Computed values

crystal & case & method & remark & result \\
\hline
As substituting for Si at the coincidence interface of C54 TiSi2(001) with Si-terminated 3C-SiC(111) & most stable site, one solute atom per 0.59 nm², matched at 3:7 surface cells, rotated by 10.7°, SiC strained by 1.6% and 1%, with a the shortest axis and c the longest & DFT-r2SCAN & an idealized interface, with no sites tried inside the SiC & shortest As–Si interatomic distance involving the solute 2.43 Å; shortest As–Ti interatomic distance involving the solute 2.55 Å; shortest As–C interatomic distance involving the solute 3.10 Å; Q_Bader(As solute) -1.09 e; Hirshfeld spin moment of the As solute 0.00 μB; arsenic solute atomic volume from Voronoi analysis 15.6 Å³ \\
a 6-atom Au cluster on a free monolayer of MoS2, with one top S in 16 missing & lowest form found, unreacted with the surface & HSE06+D3(BJ)//r²SCAN+rVV10 & the same calculation in r2SCAN+rVV10 missed its lab check; each separated part has a vacancy of its own & binding energy per atom relative to isolated adatoms (positive = bound) -0.81 eV; energy cost of dividing into two surface-bound clusters with 4 and 2 atoms -0.26 eV \\
interstitial H atom near the interface of a SiO2 layer on Si(110) & 7.5 Å into the Si from interface 2, bonded to 2 Si at charge +1, bonded to 1 Si at charge -1 & HISS & one site in one model; a metastable level in HSE06; the same calculation in HSE06 missed its lab check & trap energy ET − EV for the +1/0 transition, referenced to the Si valence band 1.23 eV; trap energy ET − EV for the 0/-1 transition, referenced to the Si valence band 0.89 eV \\
amorphous gallium-zinc oxide (1:5 Ga:Zn) & Zn atom (with a share of the trapped electrons; neighbours O at 1.95, 1.98 and 2.08 Å; nearest metal Ga at 2.40 Å; 4.55 Å from the defect) at interstitial H (charge -1; as a hydroxyl; nearest metals Zn at 2.2 Å, Ga at 2.3 Å, Zn at 2.5 Å, Zn at 2.6 Å and Zn at 2.7 Å) & HSE06 ΔSCF on r²SCAN geometries & not checked against measurements; a learned potential made the glass; metals trap two of the electrons, and in HSE06 such forms are almost never as stable as charge +1; includes a lasting rearrangement of the glass; without the cell's charged background, about 0.2 eV higher per unit of positive charge & Zn 2p core-level binding energy shift relative to the Zn average in the defect-free film -0.21 eV \\
gas-phase dissociative ionization e⁻ + GeH(OMe)3 → Ge(OMe)3⁺ + H + 2 e⁻ & - & PBE0-D3(BJ)//ωB97X-D3(BJ) & not checked against measurements & Eth (thermochemical, 0 K) 10.44 eV \\
polar orthorhombic (Pca21) HfO2 with In on 3.12% of the cation sites and Nb on 3.12% of the cation sites & stress-free, one quasi-random Hf30InNbO64 cell, uniform polarization reversal with oxygen crossing the cation planes, through Pbcm & DFT-r2SCAN & the same calculation in r2SCAN+rVV10 missed its lab check; real films switch at far lower fields & ideal coercive field from the steepest point of the switching energy profile, forward 18.5 MV/cm; intrinsic Ec from the steepest slope of the path (backward) 18.8 MV/cm \\
S in place of one Al atom in the top plane of the Al-terminated Al3Ti(110) surface & - & rev-vdW-DF2 & this method missed its lab check on pure metals; reference state: not fully relaxed & segregation energy relative to the equivalent site 5.4 Å below the surface (negative if this site is favored) -1.17 eV \\
CH3CHO adsorbed on Cu(111) & - & rev-vdW-DF2 & this method missed its lab check on binding energies & ΔG_ads (harmonic approximation, 200 °C, 10 Pa) 0.79 eV; ΔG_ads (harmonic approximation, 300 °C, 10 Pa) 1.01 eV; ΔG_ads (harmonic approximation, 400 °C, 10 Pa) 1.23 eV \\